DFT results

a-Mg0.6Ta0.4O1.6/GaN gate stack by r²SCAN (remark: a learned potential made the glass) -> mass density of the insulator 5.632 g/cm3, ε_∞ of the gate dielectric 3.326
cubic PbS(100) on top of cubic AlP(110) by r2SCAN+rVV10 with HSE06 band edges -> VBO (PbS − AlP) 0.99 eV
I-42d AgGaTe2(110) on I-42d AgInSe2(110) by r2SCAN+rVV10 -> work of separation (WoS) 0.84 J/m2, shortest interfacial contact distance 2.42 Å, interface dipole energy -0.20 eV
a-HfO2–largely disordered Mo3Y interface, with 7 interfacial O atoms per nm² by r2SCAN with HSE06 band edges (remark: a learned potential made the glass; doubtful) -> p-type barrier height 4.431 eV